With GGA-PBEsol, we obtain for TiPt2CoGe2 (space group P-6m2) (3 GPa) a density of states within about 0.2 eV of the Fermi level of 0.934 states/eV per atom, a spin polarisation near the Fermi level of -7.07 % and a largest spin moment on one atom of 0.440 μB.

With optPBE-vdW, we obtain for AgCu3Au3In (space group P-6m2) (9 GPa) a density of states within about 0.2 eV of the Fermi level of 0.224 states/eV per atom.

Calculations on BiSnPS6 (space group R3) (+1.5% biaxial strain in the (0001) plane) with DFT-LDA yield a calculated smallest direct gap of 0.840 eV.

With BEEF-vdW, we obtain for Ti2ZnN (space group P63/mmc) (+2% biaxial strain in the (0001) plane) a density of states within about 0.2 eV of the Fermi level of 0.501 states/eV per atom, an energy relative to the unstrained cell of 9.744 meV/atom and a mean in-plane stress, positive in tension of 6.008 GPa.

Calculations on Pb4CdS2Se3 (space group R-3m) with HSE06 hybrid DFT yield a density of 7.673 g/cm³, a mean distance to the nearest neighbour of 2.960 Å, a lattice constant a of 4.239 Å, a lattice constant c of 51.83 Å and a mean distance from the Cd site to its 6 nearest neighbours of 2.882 Å.

Calculations on ZrPtNi3Pd (space group Cm) (Cm configuration, 42% heteroatomic pairs) with HSE06 hybrid DFT (remark: doubtful: it includes the strain energy of another functional's geometry) yield an energy relative to the R3m order of -5.242 meV/atom.

With HSE12s, we obtain for CuAuSn (space group I4/mmm) a calculated band gap of 0.00 eV.

With r2SCAN meta-GGA, we obtain for CaSc2FeS6 (space group R-3) (remark: doubtful) a density of states within about 0.2 eV of the Fermi level of 0.609 states/eV per atom, a spin polarisation near the Fermi level of 23.54 % and a largest spin moment on one atom of 2.786 μB.

Calculations on U3Sb4 (space group I-43d) (+0.8% biaxial strain in the (111) plane) with r2SCAN meta-GGA yield a largest spin moment on one atom of 2.246 μB. Experimentally, unstrained U3Sb4 (Th3P4 type, I-43d) has an ordered moment of 1.72 μB (for U, U1-4 sites, net moment along [001]).

Calculations on Mg2ScVO6 (space group R3) with RPA@r²SCAN (remark: doubtful: it includes the strain energy of another functional's geometry) yield a formation energy of -2.98 eV per atom.

With r2SCAN meta-GGA, we obtain for BaBF5 (space group Pmn21) a formation energy of -3.65 eV per atom.

With rVV10, we obtain for TiCl2 (space group Fmm2) (+1% biaxial strain parallel to (010), zero out-of-plane strain) a calculated smallest direct gap of 0.862 eV.

Calculations on Pb3SnCd2Te6 (space group P-3m1) (P-3m1 configuration, 17% heteroatomic pairs) with GGA-PBEsol yield a volume of 30.8 Å³ per atom.

With GGA-PBEsol, we obtain for Y3AlO6 (space group R3) (9 GPa) a lowest optical phonon at the zone centre (negative if imaginary) of 163.9 cm⁻¹, a mean electronic relative permittivity of 4.271, a long-wavelength refractive index (mean over directions) of 2.067 and a birefringence (extraordinary less ordinary index) of -0.067.

With GAM, we obtain for Ba2RuMgN (space group P4/mmm) a volume of 27.5 Å³ per atom.

Calculations on NaCd2InSe4 (space group I-42m) (on the lattice of AgCd2InSe4) with GGA-PBEsol yield a mean distance to the nearest neighbour of 2.595 Å and a mean distance from the Na site to its 4 nearest neighbours of 2.713 Å.

Calculations on scheelite-type CaMoO4 (space group I41/a) with DFT-LDA yield an electron effective mass of 2.48 electron masses.

Calculations on Sb2S7 (space group P-1) (-1% biaxial strain in the (001) plane) with r²SCAN+D3(BJ) yield a calculated band gap of 1.31 eV.

With GGA-PBEsol, we obtain for Ba2Zn2As2O (space group I4/mmm) a formation energy of -0.98 eV per atom.

With r²SCAN-L, we obtain for HfSiO4 (space group I41/amd) (+0.5% biaxial strain in the (001) plane) an energy relative to the unstrained cell of 0.498 meV/atom and a mean in-plane stress, positive in tension of 2.051 GPa.

Calculations on Ta8Co2AlGa (space group P422) (under biaxial strain of -3% in the (001) plane) with HSE06 hybrid DFT yield a calculated band gap of 0.00 eV.

With r2SCAN meta-GGA, we obtain for Ti3Co3NiPtAl2 (space group Cm) (-3.6% [010] uniaxial strain, lateral dimensions fixed) a calculated band gap of 0.00 eV.

Calculations on TiV3C3 (space group R3m) (under biaxial strain of +3% in the (0001) plane) with DFT-LDA yield a density of states within about 0.2 eV of the Fermi level of 0.721 states/eV per atom.

Calculations on GaAlO3 (space group Cmc21) with r²SCAN+D3(BJ) yield a median energy of the optical transitions of 11.79 eV.